Q: What does RPBE on rev-vdW-DF2 geometries give for single Cd atom on free-standing monolayer 1H-TaS2 with one S of the top layer substituted by O (remark: the same calculation in r2SCAN+rVV10 missed its lab check)?
A: The binding strength at the deepest site, measured from the isolated atom (positive if bound) is 0.02 eV, the saddle-point energy for passing through, measured from the free-atom limit is 3.88 eV, the energy at the most stable site relative to an adatom on the pristine sheet is -0.01 eV and the energy relative to an adatom on the pristine sheet at the transition state for passing through is 3.89 eV.